Calculated properties

Crystal  Space group  Case  Functional  Remark  Result  measured
α-bismuth  -  -  PBE  doubtful  average DOS within approximately ±0.4 eV of the Fermi level 0.191 states/eV per atom  -
Sr3Zr2RuO9  P4/mmm  -  r2SCAN  -  average DOS within approximately ±0.4 eV of the Fermi level 0.136 states/eV per atom; spin polarization near the Fermi level -80.30 %; maximum local spin moment 1.211 μ_B  -
NbS8Ta2V  Pmmm  biaxially strained by -1% in the (001) plane  r2SCAN  -  average DOS within approximately ±0.4 eV of the Fermi level 0.426 states/eV per atom; spin polarization near the Fermi level 25.54 %; maximum local spin moment 1.540 μ_B  -
W3AlC2  P63/mmc  +2.25% biaxial strain in the (0001) plane, other dimensions held  PBE  -  average DOS within approximately ±0.4 eV of the Fermi level 0.612 states/eV per atom  -
TiTaWN3  Pm  at 4.5 GPa  rev-vdW-DF2  -  average DOS within approximately ±0.4 eV of the Fermi level 0.201 states/eV per atom  -
PdSi2Ti  Pmc2_1  biaxially strained by -2% in the (010) plane  PBE  -  average DOS within approximately ±0.4 eV of the Fermi level 0.524 states/eV per atom; E_strain 5.609 meV/atom; mean in-plane normal stress in the tension-positive convention -3.050 GPa  -
CuAu-I-type MnPd  -  applied [100]–[001] shear of +4.5%  SCAN  -  average DOS within approximately ±0.4 eV of the Fermi level 0.336 states/eV per atom; maximum local spin moment 4.121 μ_B  unstrained MnPd (CuAuI type, P4/mmm): ordered moment 4.4 μB (for Mn, 298 K, neutron diffraction)
Al2MoN4W  P3m1  +0.75% strain applied along the [0001] axis  PBE  -  average DOS within approximately ±0.4 eV of the Fermi level 0.580 states/eV per atom  -
CuPb4S4Se4  R3m  (0001) biaxial strain, ε∥ = +2.4%, ε⊥ = 0  PBE+D3  -  average DOS within approximately ±0.4 eV of the Fermi level 0.518 states/eV per atom  -
CGe5  P-62m  (0001) biaxial strain, ε∥ = +2%, ε⊥ = 0  LDA  -  average DOS within approximately ±0.4 eV of the Fermi level 0.098 states/eV per atom  -
C3Hf8N3  C2/m  biaxially strained by +2% in the (001) plane  optB88-vdW  -  average DOS within approximately ±0.4 eV of the Fermi level 0.430 states/eV per atom  -
ZrNbN2  P3m1  -  PBE  -  average DOS within approximately ±0.4 eV of the Fermi level 0.412 states/eV per atom  -
NbO8TaV2  C2/m  -1.5% strain applied along the [100] axis  PBE  -  average DOS within approximately ±0.4 eV of the Fermi level 0.520 states/eV per atom; spin polarization near the Fermi level 87.92 %; maximum local spin moment 1.679 μ_B; E_strain 1.165 meV/atom; σ_uniaxial (tensile > 0) -1.954 GPa  -
Cd3S2Se  P2/m  -2.4% biaxial strain in the (001) plane, other dimensions held  PBEsol  -  average DOS within approximately ±0.4 eV of the Fermi level 0.109 states/eV per atom; E_strain 14.22 meV/atom; mean in-plane normal stress in the tension-positive convention -4.811 GPa  -
T′-La438  -  (001) biaxial strain, ε∥ = +2%, ε⊥ = 0  PBE  doubtful  average DOS within approximately ±0.4 eV of the Fermi level 0.292 states/eV per atom  -
La2NiTi3O10  I-4m2  -1.5% biaxial strain in the (110) plane  PBE  -  average DOS within approximately ±0.4 eV of the Fermi level 0.152 states/eV per atom  -